Calculated properties

NbOBrI2 in C2, neutral I vacancy (site 1 of 2), 30-atom cell; rVV10 (remark: doubtful: differences from other cells or methods may come from unequal k-meshes, smearings or other settings); largest atomic spin magnetic moment: 0.189 μ_B
YbFe2Ge2 in I4/mmm; DFT (r2SCAN); largest atomic spin magnetic moment: 2.757 μ_B
PtNiC6N6 in Fm-3m; DFT (r2SCAN); largest atomic spin magnetic moment: 1.684 μ_B
Ba2CuF6 in Cmce; DFT (r2SCAN); largest atomic spin magnetic moment: 0.751 μ_B
Rb2MnI6 in Fm-3m, (111) surface, 19.2 Å film; mTASK; largest atomic spin magnetic moment: 4.014 μ_B
CuTa2O6 in P-1, (001) surface, 11.9 Å film; hybrid DFT (HSE06) (remark: not the ground state); largest atomic spin magnetic moment: 0.781 μ_B
In12Ga3SiN14 in I-4; DFT (r2SCAN); largest atomic spin magnetic moment: 0.256 μ_B
NaMgAsO4 in I-4, molybdenum substituting for arsenic, 1 in 5; Hartree-Fock (remark: doubtful: the result may have an error that comes from the set-up or the analysis); largest atomic spin magnetic moment: 0.607 μ_B
Hf5MnFe4 in P4/mmm; DFT-PBEsol (remark: doubtful); largest atomic spin magnetic moment: 0.463 μ_B
Al14GeP10Sb5 in C2; DFT-PBEsol (remark: doubtful: the moment doesn't fit the electron count, so bands are partly filled on this k-mesh); largest atomic spin magnetic moment: 0.078 μ_B
CoC4N2H4Cl2 in Cmmm, two-dimensional crystal, 1 layer; r2SCAN+rVV10; largest atomic spin magnetic moment: 2.595 μ_B
Mn4CoNiAl2 in P-4m2; hybrid DFT (HSE06) (remark: doubtful); largest atomic spin magnetic moment: 3.856 μ_B
NdOI in P4/nmm; r2SCAN+D3(BJ); largest atomic spin magnetic moment: 2.676 μ_B
RbCrSe2 in R-3m; DFT (r2SCAN); largest atomic spin magnetic moment: 3.143 μ_B
NaTl2CrCl6 in P-3m1, (10-10) surface, 6.0 Å film; r2SCAN+rVV10; largest atomic spin magnetic moment: 2.807 μ_B
InNiO3 in R3c; hybrid DFT (HSE06); largest atomic spin magnetic moment: 1.187 μ_B
LaCr2Si2C in P4/mmm, neutral lanthanum vacancy, 24-atom cell; DFT (r2SCAN) (remark: doubtful); largest atomic spin magnetic moment: 1.588 μ_B
ZrNb2MoS8 in Imm2; HISS; largest atomic spin magnetic moment: 0.676 μ_B
vacancy-ordered double perovskite Rb2ZrCl6, neutral hydrogen at an interstitial site, 36-atom cell; DFT (r2SCAN); largest atomic spin magnetic moment: 0.353 μ_B
Sn3Pt2S10 in P-3m1, neutral interstitial tin, 45-atom cell; rev-vdW-DF2; largest atomic spin magnetic moment: 0.000 μ_B
KNaSmNbO5 in P4/nmm; PBEsol+SOC (remark: doubtful); largest atomic spin magnetic moment: 4.947 μ_B; highest atom-resolved orbital moment mL in absolute value: 1.756 μ_B
perovskite ScVO3; r2SCAN+rVV10; largest atomic spin magnetic moment: 1.583 μ_B
LuCuO2 in P63/mmc, Ti substituting for Lu, 1 in 8; r2SCAN+D3(BJ)-ATM (remark: doubtful: the run may have ended in a false, metastable or unconverged electronic or spin state); largest atomic spin magnetic moment: 0.782 μ_B
V2WMoTe8 in P3m1; DFT (r2SCAN); largest atomic spin magnetic moment: 1.252 μ_B